[r²SCAN+rVV10] Pca2_1 Hf0.5Zr0.5O2 (101) slab in vacuum (8 cation layers), [001] polar axis, layer-by-layer Hf/Zr ordering, biaxial strain ε = -3%, adsorbate-free (remark: not checked against measurements; it may have no barrier to the lower form; only metastable): effective CN in cation plane 7, counted from the surface toward which the polarization points = 6.2, effective CN in cation plane 8, counted from the surface toward which the polarization points = 4.9
[PBEsol ΔSCF on r²SCAN+rVV10 geometries] monoclinic ZrO2(-111) hydroxylated to 4.5 bridged OH groups/nm², C atom (in C9H17N2O3Zr; bonded to H, 2 C and Zr; one of 5 alike) of the adsorbed product of the step O-Zr(C5H5)(NMe2)2* + O3 → O-Zr(C5H5)(NMe2)(NMeCH2-OOOH)* (earlier: ZrCp(NMe2)3 binds at O-H and loses NMe2 as HNMe2), surface concentration Γ = 0.75 nm⁻² (remark: its lab check passed, but had no case like this; the product may have lower forms): C 1s binding energy (referenced to the vacuum level of the adsorbate-free surface, calibrated to one measured line) = 289.24 eV
[DFT-r2SCAN] hafnium diboride (P6/mmm, no. 191), AlB2-type, uniaxial tension along [0001], other stress components relaxed: ΔV/V0 at 1% tensile strain = 0.6 %, ΔV/V0 at 2.5% tensile strain = 1.6 %, ΔV/V0 at 5% tensile strain = 3.3 %, ΔV/V0 at 7.5% tensile strain = 5.1 %, ΔV/V0 at 10% tensile strain = 6.8 %, ΔV/V0 at 12.5% tensile strain = 8.7 %
[PW6B95-D3(BJ)//ωB97X-D3(BJ)] gas-phase formation of In(CH3)2Cl and Si(CH3)4 from In(CH3)3 and SiCl(CH3)3 via ligand exchange (remark: not checked against measurements): enthalpy of activation at 298 K (singlet pathway, from separated reactants) = 116.6 kJ mol⁻¹